First-principles data

Calculations on the reaction Si-N + H2O → Si-OH + H-N of one molecule with one Si-N bond in Si₅₂N₅₆H₁₆ model of Si-rich a-SiN:H with 13% hydrogen content (at one 1.75 Å bond picked for a low transition state, with the attacked Si bonded to 3 N and 1 Si, and the leaving N to 1 H and 2 Si at angles of 109° and 123° to the bond, in the product) with r²SCAN+rVV10 (remark: the glass is a bond-switching model; the attacked bond doesn't fully break) yield a net Bader charge of the silicon atom under attack of 2.67 e, an AIM charge on the departing nitrogen atom of -1.68 e, a partial charge (Bader) on the molecule's O of -1.43 e and a net atomic charge of the transferred H from Bader analysis of 0.46 e.

With r²SCAN+rVV10, we obtain for the reaction Si-C + H2O → Si-OH + H-C of one molecule with one Si-C bond in hydrogenated amorphous silicon carbide (SiC:H) with 42% H (modelled as Si40C44H60) (at one 1.86 Å bond picked as typical, with the attacked Si bonded to 1 H and 3 C, and the leaving C to 4 Si at angles of 95°, 104° and 109° to the bond, with the molecule beside it, before it reacts) (remark: the glass is a bond-switching model) a net Bader charge of the silicon atom under attack of 2.76 e, an AIM charge on the departing carbon atom of -2.68 e, a partial charge (Bader) on the molecule's O of -1.24 e and a net atomic charge of the transferred H from Bader analysis of 0.61 e.

With r²SCAN+rVV10, we obtain for the reaction Si-O + HCl → Si-Cl + H-O of one molecule with one Si-O bond in amorphous SiO2 (at one 1.62 Å bond picked for a low transition state, with the attacked Si bonded to 4 O, and the leaving O to 2 Si at an angle of 128° to the bond, in the product) (remark: a learned potential made the glass) a net Bader charge of the silicon atom under attack of 3.19 e, an AIM charge on the departing oxygen atom of -1.48 e, a partial charge (Bader) on the molecule's Cl of -0.74 e and a net atomic charge of the transferred H from Bader analysis of 0.67 e.

With r²SCAN+rVV10, we obtain for the reaction Si-C + HCl → Si-Cl + H-C of one molecule with one Si-C bond in Si₃₂C₁₆O₄₈H₃₂ model of organosilicate glass (SiCOH) in which one bridge in four is CH₂ (at one 1.9 Å bond picked for a low product, with the attacked Si bonded to 1 O and 3 C, and the leaving C to 2 H and 2 Si at angles of 108°, 109° and 117° to the bond, before the molecule comes) (remark: the glass is a bond-switching model) a net Bader charge of the silicon atom under attack of 2.91 e and an AIM charge on the departing carbon atom of -1.39 e.

Calculations on the reaction Si-O + H2O → Si-OH + H-O of one molecule with one Si-O bond in low-k organosilicate glass (SiCOH) with a 1:1 CH3:Si ratio (Si₂₂C₂₂O₃₃H₆₆ supercell) (at one 1.63 Å bond picked as typical, with the attacked Si bonded to 3 O and 1 C, and the leaving O to 2 Si at an angle of 148° to the bond, before the molecule comes) with r²SCAN+rVV10 (remark: the glass is a bond-switching model) yield a net Bader charge of the silicon atom under attack of 3.15 e and an AIM charge on the departing oxygen atom of -1.65 e.

Calculations on the reaction Si-CH3 + NH3 → Si-NH2 + CH4 of one molecule with one Si-CH3 bond in a-SiCN:H (39 at.% H, Si₃₆N₂₂C₂₈H₅₄) (at one 1.86 Å bond picked for a low transition state, with the attacked Si bonded to 2 N and 2 C, and the leaving C to 3 H and 1 Si at angles of 110°, 111° and 112° to the bond, before the molecule comes) with r²SCAN+rVV10 (remark: the glass is a bond-switching model) yield a net Bader charge of the silicon atom under attack of 2.96 e and an AIM charge on the departing carbon atom of -0.74 e.

With r²SCAN+rVV10, we obtain for the reaction Si-O + HF → Si-F + H-O of one molecule with one Si-O bond in Si₃₆O₇₅H₆ model of amorphous SiO₂ with a 1:6 OH-to-Si ratio (at the saddle point, for one site chosen for a low-lying TS (bond length 1.61 Å, attacked Si neighbors: 4 O, leaving O neighbors: 2 Si, Si–O–Si angle: 130°)) (remark: the glass is a bond-switching model; the attacked bond doesn't fully break) a net Bader charge of the silicon atom under attack of 3.26 e, an AIM charge on the departing oxygen atom of -1.57 e, a partial charge (Bader) on the molecule's F of -0.80 e and a net atomic charge of the transferred H from Bader analysis of 0.69 e.

Calculations on the reaction Si-CH3 + HCl → Si-Cl + CH4 of one molecule with one Si-CH3 bond in Si₃₀C₁₀O₅₅H₃₀ supercell representing OSG (SiCOH) with 1 terminal methyl per 3 Si (before the molecule arrives at one representative 1.84 Å Si–C bond, attacked Si coordinated by 3 O and 1 C, leaving C by 3 H and 1 Si at 107°, 113° and 114° to that bond) with r²SCAN+rVV10 (remark: the glass is a bond-switching model) yield a net Bader charge of the silicon atom under attack of 3.15 e and an AIM charge on the departing carbon atom of -0.79 e.